1. bare TiN(100), reaction [C5H8O2]H* + RuO4 → [C5H8O2]ORuO2(OH)* at a full inhibitor layer of pivalic acid (bound by tBuCOOH → C5H9O2* + ½ H2; 3.9 per nm²), 1.78 nm² cell, gas at 10 Pa: transition-state theory on rev-vdW-DF2//r2SCAN+rVV10 (remark: not checked against measurements; an unconfirmed saddle; each molecule is taken to wait as the bound ion; its electronic state is in doubt; the adsorbed precursor is ionized, so this holds only at about one per cell; the reference layer relaxed to a lower form; with estimated vibrations) log10 of the rate constant from the adsorbed state in s⁻¹ at 250 °C -2.8